First-principles data

Sc₂AlN₃ (P3̄m1), +1.6% biaxial strain in the (0001) plane; PET-OMat-S (machine-learned potential); volume 11 Å³ per atom